formula; symmetry; system; method; remark; result
GaSb (gallium antimonide); F-43m; Si on Sb's site at the Sb core of the 30° Shockley partial, Burgers vector 1/6⟨112⟩, line along ⟨110⟩, glide plane (111), core structure: glide set, with its core atoms paired along the line, one defect per 17.3 Å of line; HSE06 on r2SCAN geometries; "not checked against measurements; an electronic state is unsure"; "most stable charge state (at the core, Fermi level at mid-gap) -1 e; most stable charge state (in the bulk, Fermi level at mid-gap) -1 e"
Ru2Al3; I4/mmm; Ar(i) migration; RPBE on rescaled r2SCAN geometries; "not checked against measurements; the small cell strains the interstitial, raising its energy; the small cell strains the saddle, raising its energy; a lower path may have been missed"; "migration barrier for diffusion in three dimensions (without zero-point energy) 1.70 eV; migration barrier for diffusion in three dimensions (with zero-point energy from r2SCAN) 1.69 eV"
beta-gallia; C2/m; S(O) defect, threefold-coordinated O site with two octahedral Ga neighbors, charge state +2, S relaxed off-site, no free-carrier scattering, 1×10²⁰ defects/cm³; r2SCAN + T-matrix and Boltzmann transport; "this method missed its lab check on dopants that give free carriers; the defect's scattering is probably a little low; the longest shear waves are probably too slow"; mean phonon-defect scattering rate from the force-constant change alone (1 THz) 0.79 ns⁻¹
NiSi (nickel monosilicide); Pnma; randomly placed Ga atoms on Si sites, 3.1 defects per 100 lattice sites, i.e. 6% of the Si sublattice; r2SCAN on PBEsol geometries; -; "rough share of the projected density of states at the Fermi level (on Ni) 80 %; rough share of the projected density of states at the Fermi level (on Si) 18 %; rough share of the projected density of states at the Fermi level (on Ga) 2 %"